Calculated properties

r2SCAN with half a core hole run on reduced-density amorphous InGaZnO4 (ρ = 5.24 g cm⁻³), O atom (neighbours Zn at 1.81 Å (which has 3 O), Ga at 1.84 Å (4 O), In at 2.07 Å (4 O); 2.31 Å from the defect) at an O vacancy (charge +2; the missing O was bonded to 2 In and 2 Zn; nearest metals In at 2.4 Å, Zn at 2.4 Å, Zn at 2.5 Å, In at 2.7 Å and Ga at 3.4 Å) (remark: such values missed their lab check; a learned potential made the glass) finished: shift of the onset of the O K-edge absorption (relative to the same atom without the defect) = 0.17 eV, shift of the centroid of the O K-edge absorption (relative to the same atom without the defect) = -0.07 eV